Computed values

Task: estimate the DFT (LDA) result for an ultrathin sheet of Se1 Te2 (P63mc) (layer count 2) (remark: doubtful).
Answer: ionization energy 5.9 eV

Q: What does HISS give for a (11-20) slab of K1 P1 Zn1 (P63/mmc) (4.0 Å thin film)?
A: The ionization energy is 3.4 eV.

Q: What does DFT-PBEsol give for the (11-20) surface of ZrHgS2 (R-3m) (5.4 Å film)?
A: The ionization energy is 4.8 eV.

Task: estimate the DFT (r2SCAN) result for the (11-20) surface of RbNaTeBr6 (P312) (14.7 Å film).
Answer: ionization energy 6.3 eV

Task: estimate the rVV10 result for an ultrathin sheet of F8 Ge2 Sn1 (C2/m) (layer count 3).
Answer: ionization energy 7.3 eV

Q: What does AM05 give for a (110) slab of calcium pyrotantalate (C2/m) (10.9 Å thin film)?
A: The ionization energy is 6.2 eV.

Q: What does HSE06+D3 give for an ultrathin sheet of Bi2 S2 Te1 (R-3m) (layer count 2)?
A: The ionization energy is 6.6 eV.

Task: estimate the HISS result for a (11-20) slab of ordered Cd0.4Zn0.6S0.4Se0.6 (R3m) (4.0 Å thin film).
Answer: ionization energy 6.8 eV

Task: estimate the DFT (r2SCAN) result for a (010) slab of Nb1 O5 Ta1 (P21/m) (3.8 Å thin film).
Answer: ionization energy 7.1 eV

Q: What does HISS give for a neutral S monovacancy (next to 1 Cr and 2 In) in a sheet of Cr1 In1 S3 (simulation box of 20 atoms) (remark: doubtful)?
A: The ionization energy is 6.9 eV.

Task: estimate the MS-B86bl result for an ultrathin sheet of ordered WSSe0.5Te0.5 (Cm) (layer count 2) (remark: doubtful).
Answer: ionization energy 5.7 eV

Task: estimate the HISS result for a (001) slab of iron dititanate (Cmcm) (20.0 Å thin film).
Answer: ionization energy 5.8 eV

Q: What does DFT (LDA) give for a slab cut parallel to the (010) plane of Pb3 Se5 Sn2 (~9 Å thick ({100} of the parent cubic lattice), outermost Sn replaced by Zn)?
A: The ionization energy is 4.8 eV.

Q: What does DFT-PBEsol give for the (11-20) surface of CdHg2Zn2S5 (R3m) (4.0 Å film)?
A: The ionization energy is 5.8 eV.

Task: estimate the r2SCAN-L result for a slab cut parallel to the (110) plane of Ga2 N1 P1 (approximately 9 Å thick, indexed in the ordered unit cell, with As on the outermost P sites).
Answer: ionization energy 5.4 eV

Task: estimate the DFT-PBEsol result for a (010) slab of Cd1 Mg2 Se3 (Cc) (6.3 Å thin film).
Answer: ionization energy 6.0 eV